We ran LAK on AlGaInN₃ in P3m1 ((0001) in-plane biaxial strain of -2.4%) and found that its energy relative to the unstrained structure is 17.70 meV atom⁻¹ and its direction-averaged in-plane stress σ_ip (positive for tension) is -9.374 GPa.